{"compound": "alpha-GeTe", "space_group": "R3m", "system": "Ga replacing Ge, site fraction 1/16", "method": "vdW-DF-cx", "remark": "doubtful", "substitutional energy [eV]": -0.01}
{"compound": "GeSi7", "space_group": "R3m", "system": "As replacing Ge, +1% equibiaxial strain in (0001) ∥ cubic {111}, replacing 1 in every 4", "method": "DFT (r2SCAN)", "remark": "doubtful: it includes the strain energy of another functional's geometry", "substitutional energy [eV]": 0.45}